## a-InGaZnO4 model prepared by cooling at 3 K/ps, O atom (bonded to 2 In and 1 Ga; 3.10 Å from the defect) at an O vacancy holding two H (charge 0; as two H on metals; the missing O was bonded to 3 Ga; nearest metals Ga at 1.6 Å, Ga at 2.1 Å, Ga at 2.8 Å, Ga at 2.9 Å and Zn at 3.3 Å)
r²SCAN results
remark: not checked against measurements; a learned potential made the glass; includes a lasting rearrangement of the glass; with the core hole its sign may differ
initial-state oxygen 1s core-electron binding energy minus its mean value in the film without defects: -0.82 eV
initial-state oxygen 1s core-electron binding energy minus that of the same atom without the defect: 0.04 eV

## amorphous In-Ga-Zn-O (In:Ga:Zn = 1:3:2), O atom (bonded to 1 Ga and 3 Zn; 3.45 Å from the defect) at an O vacancy holding one H (charge +1; as H on metal; the missing O was bonded to 1 In, 1 Ga and 2 Zn; nearest metals Ga at 1.8 Å, Zn at 1.9 Å, In at 2.4 Å, Zn at 2.6 Å and Ga at 3.6 Å)
r²SCAN results
remark: not checked against measurements; a learned potential made the glass; without the cell's charged background, about 0.2 eV higher per unit of positive charge; with the core hole its sign may differ
initial-state oxygen 1s core-electron binding energy minus its mean value in the film without defects: 0.34 eV
initial-state oxygen 1s core-electron binding energy minus that of the same atom without the defect: -0.06 eV

## amorphous ternary oxide containing indium and zinc in a mole ratio of 1 to 3, O atom (bonded to 4 Zn; 3.54 Å from the defect) at an O vacancy holding one H (charge +1; as H on metal; the missing O was bonded to 1 In and 3 Zn; nearest metals In at 1.9 Å, Zn at 2.0 Å, Zn at 2.0 Å, Zn at 2.3 Å and Zn at 3.4 Å)
r²SCAN results
remark: not checked against measurements; a learned potential made the glass; includes a lasting rearrangement of the glass; without the cell's charged background, about 0.2 eV higher per unit of positive charge; with the core hole its sign may differ
initial-state oxygen 1s core-electron binding energy minus its mean value in the film without defects: 0.03 eV
initial-state oxygen 1s core-electron binding energy minus that of the same atom without the defect: 0.04 eV

## amorphous ternary oxide containing indium and gallium in a mole ratio of 1 to 1, O atom (bonded to 2 In and 1 Ga; 3.46 Å from the defect) at an O vacancy holding one H (charge -1; as H on metal; the missing O was bonded to 3 In and 1 Ga; nearest metals Ga at 1.7 Å, In at 1.8 Å, In at 2.5 Å, Ga at 3.6 Å and Ga at 3.7 Å)
r²SCAN results
remark: not checked against measurements; a learned potential made the glass; metals trap two of the electrons, and in HSE06 such forms are almost never as stable as charge +1; without the cell's charged background, about 0.2 eV higher per unit of positive charge; with the core hole its sign may differ
initial-state oxygen 1s core-electron binding energy minus its mean value in the film without defects: -0.44 eV
initial-state oxygen 1s core-electron binding energy minus that of the same atom without the defect: -0.28 eV

## amorphous In-Ga-Zn-O (In:Ga:Zn = 1:2:1), O atom (bonded to 2 Ga and 1 Zn; 3.47 Å from the defect) at an O vacancy holding one H (charge +1; as H on metal; the missing O was bonded to 3 Ga; nearest metals Ga at 1.7 Å, Ga at 2.7 Å, Zn at 3.2 Å, Ga at 3.3 Å and Zn at 3.5 Å)
r²SCAN results
remark: not checked against measurements; a learned potential made the glass; without the cell's charged background, about 0.2 eV higher per unit of positive charge; with the core hole its sign may differ
initial-state oxygen 1s core-electron binding energy minus its mean value in the film without defects: 0.82 eV
initial-state oxygen 1s core-electron binding energy minus that of the same atom without the defect: 0.33 eV

## amorphous In-Ga-Zn-O (In:Ga:Zn = 5:1:6), O atom (bonded to 3 In and 1 Zn; to 4 In and 1 Zn without the defect; 3.54 Å from the defect) at an O vacancy (charge 0; the missing O was bonded to 4 In; nearest metals In at 1.5 Å, In at 2.1 Å, In at 2.2 Å, In at 2.6 Å and Zn at 3.7 Å)
r²SCAN results
remark: not checked against measurements; a learned potential made the glass; with the core hole its sign may differ
initial-state oxygen 1s core-electron binding energy minus its mean value in the film without defects: -0.22 eV
initial-state oxygen 1s core-electron binding energy minus that of the same atom without the defect: -0.25 eV

## amorphous In-Ga-Zn-O (In:Ga:Zn = 2:1:2), O atom (bonded to 3 In and 1 Ga; 3.69 Å from the defect) at interstitial H (charge +1; as a hydroxyl; nearest metals In at 2.6 Å, Zn at 2.7 Å, In at 2.7 Å, In at 2.7 Å and In at 2.8 Å)
r²SCAN results
remark: not checked against measurements; a learned potential made the glass; without the cell's charged background, about 0.2 eV higher per unit of positive charge; with the core hole its sign may differ
initial-state oxygen 1s core-electron binding energy minus its mean value in the film without defects: -0.02 eV
initial-state oxygen 1s core-electron binding energy minus that of the same atom without the defect: 0.10 eV

## amorphous In-Ga-Zn-O (In:Ga:Zn = 3:1:1), O atom (bonded to 3 In; 2.69 Å from the defect) at an O vacancy (charge 0; the missing O was bonded to 2 In, 1 Ga and 1 Zn; nearest metals In at 1.4 Å, Ga at 1.7 Å, Zn at 2.5 Å, In at 2.5 Å and In at 3.7 Å)
r²SCAN results
remark: not checked against measurements; a learned potential made the glass; with the core hole its sign may differ
initial-state oxygen 1s core-electron binding energy minus its mean value in the film without defects: -0.30 eV
initial-state oxygen 1s core-electron binding energy minus that of the same atom without the defect: 0.19 eV

## amorphous ternary oxide containing indium and zinc in a mole ratio of 2 to 1, O atom (bonded to 2 In and 2 Zn; 2.80 Å from the defect) at an O vacancy (charge 0; the missing O was bonded to 2 In and 2 Zn; nearest metals In at 1.7 Å, Zn at 2.2 Å, In at 2.4 Å, Zn at 2.6 Å and Zn at 3.3 Å)
r²SCAN results
remark: not checked against measurements; a learned potential made the glass; with the core hole its sign may differ
initial-state oxygen 1s core-electron binding energy minus its mean value in the film without defects: -0.04 eV
initial-state oxygen 1s core-electron binding energy minus that of the same atom without the defect: 0.31 eV

## amorphous In-Ga-Zn-O (In:Ga:Zn = 4:2:3), O atom (bonded to 1 In and 2 Zn; 3.52 Å from the defect) at an O vacancy holding one H (charge +1; as H on metal; the missing O was bonded to 3 In; nearest metals In at 2.0 Å, In at 2.2 Å, In at 2.2 Å, Ga at 3.0 Å and Zn at 3.1 Å)
r²SCAN results
remark: not checked against measurements; a learned potential made the glass; without the cell's charged background, about 0.2 eV higher per unit of positive charge; with the core hole its sign may differ
initial-state oxygen 1s core-electron binding energy minus its mean value in the film without defects: -0.11 eV
initial-state oxygen 1s core-electron binding energy minus that of the same atom without the defect: 0.08 eV

## amorphous In-Ga-Zn-O (In:Ga:Zn = 2:3:1), O atom (neighbours Ga at 1.85 Å (which has 4 O), Ga at 1.91 Å (4 O), In at 2.29 Å (5 O); 1.82 Å from the defect) at an O vacancy (charge +2; the missing O was bonded to 1 In, 2 Ga and 1 Zn; nearest metals Ga at 1.9 Å, Ga at 2.2 Å, Zn at 2.3 Å, In at 2.7 Å and Ga at 3.0 Å)
r²SCAN results
remark: not checked against measurements; a learned potential made the glass; without the cell's charged background, about 0.2 eV higher per unit of positive charge; with the core hole its sign may differ
initial-state oxygen 1s core-electron binding energy minus its mean value in the film without defects: 0.85 eV
initial-state oxygen 1s core-electron binding energy minus that of the same atom without the defect: 1.11 eV

## amorphous In-Ga-Zn-O (In:Ga:Zn = 1:4:1), O atom (bonded to 2 Ga and 1 Zn; 3.20 Å from the defect) at an O vacancy holding two H (charge +2; as one H on metal and a hydroxyl; the missing O was bonded to 3 Ga; nearest metals Ga at 1.8 Å, Ga at 2.4 Å, Ga at 2.8 Å, Ga at 2.9 Å and Ga at 3.1 Å)
r²SCAN results
remark: not checked against measurements; a learned potential made the glass; without the cell's charged background, about 0.2 eV higher per unit of positive charge; with the core hole its sign may differ
initial-state oxygen 1s core-electron binding energy minus its mean value in the film without defects: -0.19 eV
initial-state oxygen 1s core-electron binding energy minus that of the same atom without the defect: 0.26 eV